Calculated properties

| crystal | system | functional | remark | result |
|---|---|---|---|---|
| gaseous Ga(PMe3)Cl3 | from the crystal with space group P21/m, 2 formula units per primitive cell, hypothetical packing copied from the Al analogue | rev-vdW-DF2 | - | dipole moment magnitude 8.51 D; minimum harmonic wave number 24 cm^-1; mean r(Ga–Cl) 2.180 Å; mean r(Ga–P) 2.385 Å |
| gaseous PtS2 | name: platinum disulfide | ωB97M-V without VV10//ωB97X-D3(BJ) | spin-contaminated | permanent electric dipole moment 0.02 D |
| gaseous WCl5(NiPr2) | - | PBE0-D3(BJ) | - | permanent electric dipole moment 6.28 D; E(HOMO) -7.88 eV; theoretical ΔE_HOMO-LUMO 3.45 eV; E_ZPE 534.9 kJ mol⁻¹; standard entropy S° at 298 K 577 J/(mol K); harmonic ν̃ of the most intense IR band 352 cm^-1 |
| gaseous Co(OMe)2 | name: dimethoxocobalt | ωB97M-V without VV10//ωB97X-D3(BJ) | - | permanent electric dipole moment 0.01 D |
| gaseous [Be(NH2)2]2 | - | PBE0-D3(BJ) | - | permanent electric dipole moment 0.01 D; E(HOMO) -6.40 eV; theoretical ΔE_HOMO-LUMO 5.89 eV; E_ZPE 292.8 kJ mol⁻¹; standard entropy S° at 298 K 359 J/(mol K); harmonic ν̃ of the most intense IR band 1158 cm^-1 |
| gaseous Zr(CH2Ph)Cl3 | - | PBE0-D3(BJ) | - | permanent electric dipole moment 3.92 D; E(HOMO) -6.88 eV; theoretical ΔE_HOMO-LUMO 4.60 eV; E_ZPE 318.6 kJ mol⁻¹; standard entropy S° at 298 K 480 J/(mol K); harmonic ν̃ of the most intense IR band 405 cm^-1 |
| gaseous C(OH) | name: hydroxocarbon | ωB97M-V without VV10//ωB97X-D3(BJ) | - | permanent electric dipole moment 2.74 D |
| gaseous RuH(dmpd) | dmpd: 2,4-dimethylpentadienyl | ωB97X-D3(BJ) | - | magnitude of the dipole moment 3.11 D |
| an isolated pair of neutral Ba and Ir atoms | lowest electronic state found, positive if the Ir end is positive | scalar-relativistic r2SCAN | - | dipole moment at R = 0.4 Å -4.80 D; dipole moment at R = 0.45 Å -4.11 D; dipole moment at R = 0.5 Å -1.88 D; dipole moment at R = 0.6 Å -2.42 D; dipole moment at R = 0.7 Å -3.40 D; dipole moment at R = 0.8 Å -0.55 D |
| gaseous Ir(SiH3)2Cl(CO)3 | - | ωB97X-D3(BJ) | - | magnitude of the dipole moment 3.19 D |
| gaseous CaH2 | - | PBE0-D3(BJ) | - | permanent electric dipole moment 4.21 D; E(HOMO) -5.78 eV; theoretical ΔE_HOMO-LUMO 4.16 eV; E_ZPE 17.1 kJ mol⁻¹; standard entropy S° at 298 K 221 J/(mol K); harmonic ν̃ of the most intense IR band 1255 cm^-1 |
| gaseous [BaF2]2 | - | PBE0-D3(BJ) | - | permanent electric dipole moment 10.72 D; E(HOMO) -7.71 eV; theoretical ΔE_HOMO-LUMO 6.40 eV; E_ZPE 15.3 kJ mol⁻¹; standard entropy S° at 298 K 415 J/(mol K); harmonic ν̃ of the most intense IR band 326 cm^-1 |
| single gas-phase pair of neutral Be and F atoms | lowest electronic state found, positive if the F end is positive | scalar-relativistic r2SCAN | - | dipole moment at R = 0.05 Å 0.02 D; dipole moment at R = 0.07 Å 0.25 D; dipole moment at R = 0.1 Å 1.03 D; dipole moment at R = 0.125 Å 1.17 D; dipole moment at R = 0.15 Å 0.61 D; dipole moment at R = 0.2 Å -0.51 D |
| gaseous Sn(NMe2)3(OH) | - | PBE0-D3(BJ) | - | permanent electric dipole moment 1.36 D; E(HOMO) -5.89 eV; theoretical ΔE_HOMO-LUMO 5.29 eV; E_ZPE 677.6 kJ mol⁻¹; standard entropy S° at 298 K 566 J/(mol K); harmonic ν̃ of the most intense IR band 2960 cm^-1 |
| gaseous ReI | - | PBE0-D3(BJ) | a ground state's spin is unsure | permanent electric dipole moment 2.30 D; E(HOMO) -5.68 eV; theoretical ΔE_HOMO-LUMO 2.54 eV; E_ZPE 1.0 kJ mol⁻¹; standard entropy S° at 298 K 288 J/(mol K); harmonic ν̃ of the most intense IR band 171 cm^-1 |
| gaseous Si(NH2)4 | - | PBE0-D3(BJ) | - | permanent electric dipole moment 0.00 D; E(HOMO) -6.82 eV; theoretical ΔE_HOMO-LUMO 6.48 eV; E_ZPE 280.7 kJ mol⁻¹; standard entropy S° at 298 K 337 J/(mol K); harmonic ν̃ of the most intense IR band 434 cm^-1 |
| gaseous AlH2(OiPr) | - | PBE0-D3(BJ) | - | permanent electric dipole moment 0.94 D; E(HOMO) -8.03 eV; theoretical ΔE_HOMO-LUMO 6.99 eV; E_ZPE 293.1 kJ mol⁻¹; standard entropy S° at 298 K 351 J/(mol K); harmonic ν̃ of the most intense IR band 776 cm^-1 |
| gaseous Ti(MeCp)Et3 | - | PBE0-D3(BJ) | - | permanent electric dipole moment 0.91 D; E(HOMO) -6.67 eV; theoretical ΔE_HOMO-LUMO 5.57 eV; E_ZPE 796.1 kJ mol⁻¹; standard entropy S° at 298 K 564 J/(mol K); harmonic ν̃ of the most intense IR band 3021 cm^-1 |
| gaseous AlMe2(NEt2) | name: (diethylamido)dimethylaluminium | ωB97M-V without VV10//ωB97X-D3(BJ) | - | permanent electric dipole moment 0.34 D |
| single gas-phase pair of neutral Sr and Hf atoms | lowest electronic state found, positive if the Hf end is positive | scalar-relativistic r2SCAN | - | dipole moment at R = 2.4 Å -4.30 D; dipole moment at R = 2.6 Å -2.60 D; dipole moment at R = 2.8 Å -1.92 D |
| gaseous LaCp2(iPr) | - | PBE0-D3(BJ) | - | permanent electric dipole moment 2.65 D; E(HOMO) -5.30 eV; theoretical ΔE_HOMO-LUMO 4.07 eV; E_ZPE 677.3 kJ mol⁻¹; standard entropy S° at 298 K 511 J/(mol K); harmonic ν̃ of the most intense IR band 781 cm^-1 |
| single gas-phase pair of neutral Sr and I atoms | lowest electronic state found, positive if the I end is positive | scalar-relativistic r2SCAN | - | dipole moment at R = 1.4 Å -0.62 D; dipole moment at R = 1.5 Å 0.37 D; dipole moment at R = 1.6 Å -0.81 D; dipole moment at R = 1.8 Å -2.83 D; dipole moment at R = 2 Å -3.19 D; dipole moment at R = 2.2 Å -3.04 D |
| an isolated pair of neutral Li and Pd atoms | lowest electronic state found, positive if the Pd end is positive | scalar-relativistic r2SCAN | - | dipole moment at R = 0.35 Å -0.35 D; dipole moment at R = 0.4 Å -0.35 D; dipole moment at R = 0.45 Å -0.39 D; dipole moment at R = 0.5 Å -0.45 D; dipole moment at R = 0.6 Å -0.70 D; dipole moment at R = 0.7 Å -1.25 D |
| gaseous Ti(NMe2)3(NEt2) | - | PBE0-D3(BJ) | - | permanent electric dipole moment 0.16 D; E(HOMO) -5.74 eV; theoretical ΔE_HOMO-LUMO 5.29 eV; E_ZPE 1005.7 kJ mol⁻¹; standard entropy S° at 298 K 667 J/(mol K); harmonic ν̃ of the most intense IR band 2963 cm^-1 |
| single gas-phase pair of neutral Mo and Ag atoms | lowest electronic state found, positive if the Ag end is positive | scalar-relativistic r2SCAN | - | dipole moment at R = 0.7 Å -3.89 D; dipole moment at R = 0.8 Å -1.20 D; dipole moment at R = 0.9 Å -3.92 D; dipole moment at R = 1 Å -4.32 D; dipole moment at R = 1.1 Å -4.60 D; dipole moment at R = 1.2 Å -4.69 D |
| gaseous Sn(SH)3 | name: tris(sulfanyl)tin | ωB97M-V without VV10//ωB97X-D3(BJ) | - | permanent electric dipole moment 2.09 D |
| gaseous [GaCl2(NMe2)]2 | - | PBE0-D3(BJ) | - | permanent electric dipole moment 0.40 D; E(HOMO) -8.39 eV; theoretical ΔE_HOMO-LUMO 7.51 eV; E_ZPE 456.4 kJ mol⁻¹; standard entropy S° at 298 K 563 J/(mol K); harmonic ν̃ of the most intense IR band 532 cm^-1 |
| gaseous [Ta(NMe2)5]2 | - | PBE0-D3(BJ) | - | permanent electric dipole moment 1.18 D; E(HOMO) -5.43 eV; theoretical ΔE_HOMO-LUMO 5.11 eV; E_ZPE 2157.1 kJ mol⁻¹; standard entropy S° at 298 K 1154 J/(mol K); harmonic ν̃ of the most intense IR band 991 cm^-1 |
| gaseous W(OH)2Cl4 | - | ωB97X-D3(BJ) | - | magnitude of the dipole moment 1.12 D |
| single gas-phase pair of neutral In and Lu atoms | lowest electronic state found, positive if the Lu end is positive | scalar-relativistic r2SCAN | - | dipole moment at R = 1.5 Å 4.14 D; dipole moment at R = 1.6 Å 3.82 D; dipole moment at R = 1.8 Å 3.42 D; dipole moment at R = 2 Å 1.01 D; dipole moment at R = 2.2 Å 1.31 D; dipole moment at R = 2.4 Å 1.64 D |
| gaseous BiBr3 | from the crystal with space group P21/c, 4 formula units per primitive cell | rev-vdW-DF2 | the crystal's bond lengths may be wrong, to judge by measurements | dipole moment magnitude 3.19 D; minimum harmonic wave number 60 cm^-1; mean r(Bi–Br) 2.610 Å |
| single gas-phase pair of neutral Ca and Nb atoms | lowest electronic state found, positive if the Nb end is positive | scalar-relativistic r2SCAN | - | dipole moment at R = 0.6 Å 2.07 D; dipole moment at R = 0.7 Å 2.29 D; dipole moment at R = 0.8 Å 2.85 D; dipole moment at R = 0.9 Å 1.53 D; dipole moment at R = 1 Å 0.28 D; dipole moment at R = 1.1 Å 0.54 D |